Computed values

We ran r²SCAN on Sr4Tl3Pb [I4/mmm] and found that its energy of formation is -0.56 eV/atom.
When La6Pt13In4 [Im-3m] is calculated with r²SCAN, the energy of formation is -1.04 eV/atom.
When KMnTiS3 [P-1] is calculated with r²SCAN, the energy of formation is -1.43 eV/atom.
We ran r²SCAN on HfTi4Bi [C2/m] and found that its energy of formation is -0.12 eV/atom.
We ran r²SCAN on Ta32N3 [P2/m] and found that its energy of formation is -0.26 eV/atom.
When Cu2Zn4Al [Cmmm] is calculated with r²SCAN, the energy of formation is -0.06 eV/atom.
We ran r²SCAN on BaY2Mg9 [R-3m] and found that its energy of formation is -0.08 eV/atom.
When TaNbGaC [P-6m2] is calculated with r²SCAN, the energy of formation is -0.59 eV/atom.
We ran r²SCAN on BaSr5In6 [Cmmm] and found that its energy of formation is -0.54 eV/atom.
We ran r²SCAN+rVV10 on C15H13Cl3LuN3O [P-1] and found that its energy of formation is -0.39 eV/atom.
When AgGeO(AsO4) [C2/c] is calculated with r²SCAN, the energy of formation is -1.26 eV/atom.
When C12H7FeNO3S3 [P2_1] is calculated with r²SCAN+rVV10, the energy of formation is -0.17 eV/atom.